At the optB88-vdW level, W$_3$Pt$_6$Co$_2$Cu (Cmmm, No. 65) (remark: doubtful: it includes the strain energy of another functional's geometry) shows an enthalpy of mixing ΔH$_{mix}$ from the P4/mmm end members WPt$_2$Cu and WPt$_2$Co of 13.04 meV atom⁻¹.